We ran TASK on ClCsO6Ti (P312) and found that its electron effective mass is 1.07 m_e.
We ran r2SCAN+rVV10 on O7Sb2Te2 (C2/m) (remark: doubtful) and found that its electron effective mass is 1.22 m_e.
We ran GGA-PBEsol on TlInSeBr6 (I-4) and found that its electron effective mass is 0.46 m_e.
When ordered SrSe0.75Te0.25 (I4/mmm) is calculated with GGA-PBEsol (remark: doubtful), the electron effective mass is 0.36 m_e.
We ran GGA-PBEsol on the rubidium silver chloride RbAg2Cl3 (Immm) and found that its electron effective mass is 0.34 m_e.
When the sodium cadmium phosphide NaCdP (P6_3/mmc) is calculated with PBEsol+D3(BJ) (remark: doubtful: it relaxed to a cell whose proportions differ from the given one's by over 8%), the electron effective mass is 0.06 m_e.
When LaMgNO (Pmc2_1) is calculated with r2SCAN meta-GGA, the electron effective mass is 0.38 m_e.
We ran HLE17 on the bismuth tungsten oxide Bi6WO12 (R-3) and found that its electron effective mass is 1.05 m_e.
We ran HISS on the potassium rubidium thallium chloride KRb2TlCl6 (R-3) and found that its electron effective mass is 0.84 m_e.
When ordered Na0.5Li0.5GaSe2 (I-4) is calculated with DFT-LDA, the electron effective mass is 0.22 m_e.
We ran HISS on the rubidium gallium hydride Rb2GaH5 (I4mm) and found that its electron effective mass is 0.77 m_e.
We ran GGA-PBEsol on the scandium indium aluminum nitride Sc3InAl2N6 (P-3m1) and found that its electron effective mass is 0.46 m_e.
When In3AlGa3SbAs6 (Cm) is calculated with HSE06 hybrid DFT, the electron effective mass is 0.05 m_e.
We ran HISS on LiSSeY (R3m) and found that its electron effective mass is 0.43 m_e.
When HfPtSSe3 (Pm) is calculated with OFR2 (remark: doubtful), the electron effective mass is 0.34 m_e.
When AgLaOSe (P4/nmm) is calculated with DFT-LDA, the electron effective mass is 0.22 m_e.
When CuGaSeTe (Cc) is calculated with HSE06 hybrid DFT, the electron effective mass is 0.11 m_e.
When the rubidium magnesium silver telluride RbMgAgTe2 (I-4m2) is calculated with r2SCAN meta-GGA, the electron effective mass is 0.19 m_e.
When BiNb2O8Sb (I-4) is calculated with GGA-PBEsol, the electron effective mass is 0.91 m_e.
We ran BEEF-vdW on the potassium silver telluride KAgTe (P4/nmm) and found that its electron effective mass is 0.15 m_e.
We ran DFT-LDA on BiS3Si (P-31m) and found that its electron effective mass is 0.37 m_e.
When Ca2HgO3 (R-3m) is calculated with GGA-PBEsol, the electron effective mass is 0.80 m_e.
When ordered ZnSnP1.5As0.5 (C2) is calculated with GGA-PBEsol, the electron effective mass is 0.05 m_e.
When the cesium sodium cadmium sulfide CsNaCdS2 (I-4m2) is calculated with r2SCAN meta-GGA, the electron effective mass is 0.28 m_e.